SiH3(NMe2) adsorbed on bare α-MoO3(010), molecular adsorption, coverage 0.77 nm⁻² / r²SCAN+rVV10 (remark: the gap nearly closes, so it's sensitive to the cell and method; at best metastable, as a reacted form is lower in r2SCAN+rVV10) / minimum nonbonded Si(ads)···O(surf) distance 3.05 Å / largest change in Si–N bond distance upon adsorption 0.022 Å / largest change in Si–H bond distance upon adsorption -0.019 Å
SiF4 on the clean, siloxane-closed (0001) surface of α-quartz SiO2, molecular adsorption, coverage 0.70 nm⁻² / r²SCAN+rVV10 / minimum nonbonded Si(ads)···O(surf) distance 3.04 Å / largest change in Si–F bond distance upon adsorption 0.003 Å